Crystal, Case, Method, Remark, Shortest edge of the pseudocubic cell [Å], Middle edge of the pseudocubic cell [Å], Longest edge of the pseudocubic cell [Å]
"antipolar orthorhombic (Pbca) ZrO2 with La on 6.25% of the cation sites, Sc on 6.25% of the cation sites and compensating vacancies on 3.12% of the O sites", "stress-free, one quasi-random Zr28La2Sc2O62 cell", r2SCAN, not checked against measurements, 5.064, 5.149, 5.287
antipolar orthorhombic Pbca HfO2 with cation fractions of 3.12% magnesium and 6.25% niobium, "no applied stress, one SQS realization with cell contents Hf29Nb2MgO64", LDA, not checked against measurements, 4.936, 4.992, 5.166
orthorhombic Pca2₁ ZrO2, "lattice-matched to the polar phase's (101) plane under +1% biaxial strain, in its own preferred orientation by energy", LDA, not checked against measurements, 5.027, 5.066, 5.229
"indium-doped ZrO2 in the polar Pca2_1 phase, In on 6.25% of cation sites with compensating V_O on 1.56% of O sites", "polar-phase (111) in-plane lattice, ε∥ = 0%, this phase in its lowest-energy epitaxial orientation, single quasirandom Zr30In2O63 supercell", r²SCAN+rVV10, not checked against measurements, 5.069, 5.096, 5.276
antipolar orthorhombic (Pbca) ZrO2 with Y on 6.25% of the cation sites and W on 3.12% of the cation sites, "stress-free, one quasi-random Zr29Y2WO64 cell", r2SCAN, not checked against measurements, 5.058, 5.110, 5.276
polar o-HfO2 with 6.25% of the cations replaced by Ce, "polar-phase (001) in-plane lattice, ε∥ = +3%, this phase in its lowest-energy epitaxial orientation, single quasirandom Hf30Ce2O64 supercell", r²SCAN+rVV10, not checked against measurements, 4.957, 5.197, 5.409
antipolar orthorhombic Pbca Hf0.5Zr0.5O2 with cation fractions of 3.12% silicon and 3.12% cerium, "no applied stress, one SQS realization with cell contents Hf15Zr15SiCeO64", r²SCAN+rVV10, not checked against measurements, 5.015, 5.078, 5.232
antipolar Pbca phase of Hf0.5Zr0.5O2 with La substituted on 12.5% of the cation sites and 3.12% of the O sites vacant for charge compensation, "polar-phase (111) in-plane lattice, ε∥ = +2%, this phase in its lowest-energy epitaxial orientation, single quasirandom Hf14Zr14La4O62 supercell", LDA, not checked against measurements, 5.090, 5.140, 5.245
"scandium- and hydrogen-doped HfO2 in the nonpolar Pbcn o-phase (3.12% of cation sites and 1.56% of anion sites, respectively)", "no applied stress, one SQS realization with cell contents Hf31ScO63H", LDA, not checked against measurements, 4.884, 5.146, 5.637
antipolar orthorhombic (Pbca) HfO2 with Sc on 12.5% of the cation sites and compensating vacancies on 3.12% of the O sites, "clamped to the polar phase's (111) plane at +2% biaxial strain, in its own lowest orientation, one quasi-random Hf28Sc4O62 cell", r²SCAN+rVV10, not checked against measurements, 5.072, 5.084, 5.248
antipolar Pbca phase of HfO2 with Y substituted on 6.25% of the cation sites and 1.56% of the O sites vacant for charge compensation, "polar-phase (111) in-plane lattice, ε∥ = -2%, this phase in its lowest-energy epitaxial orientation, single quasirandom Hf30Y2O63 supercell", r2SCAN, not checked against measurements, 5.009, 5.051, 5.198
"P42/nmc-phase Hf0.5Zr0.5O2 whose cation sites are 6.25% Li and whose O sites are 4.69% vacant, the vacancies compensating the dopant", "no applied stress, one SQS realization with cell contents Hf15Zr15Li2O61", r²SCAN+rVV10, "not checked against measurements; the tetragonal cell is distorted, and is tetragonal only on average; nearer to cubic than to tetragonal", 5.090, 5.098, 5.122
antipolar Pbca phase of Hf0.5Zr0.5O2 with Ba substituted on 3.12% of the cation sites and 1.56% of the O sites vacant for charge compensation, "polar-phase (001) in-plane lattice, ε∥ = +3%, this phase in its lowest-energy epitaxial orientation, single quasirandom Zr16Hf15BaO63 supercell", PBEsol, not checked against measurements, 4.901, 5.188, 5.420
polar orthorhombic (Pca21) HfO2 with Gd on 6.25% of the cation sites and compensating vacancies on 1.56% of the O sites, "clamped to the polar phase's (001) plane at -1% biaxial strain, in its own lowest orientation, one quasi-random Hf30Gd2O63 cell", PBEsol, not checked against measurements, 4.986, 5.109, 5.194
antipolar Pbca phase of ZrO2 with Sc substituted on 12.5% of the cation sites and 3.12% of the O sites vacant for charge compensation, "polar-phase (001) in-plane lattice, ε∥ = 0%, this phase in its lowest-energy epitaxial orientation, single quasirandom Zr28Sc4O62 supercell", r²SCAN+rVV10, not checked against measurements, 5.064, 5.097, 5.232
antipolar Pbca phase of Hf0.25Zr0.75O2 with Ca substituted on 6.25% of the cation sites and 3.12% of the O sites vacant for charge compensation, "no applied stress, one SQS realization with cell contents Zr23Hf7Ca2O62", PBEsol, not checked against measurements, 5.016, 5.105, 5.256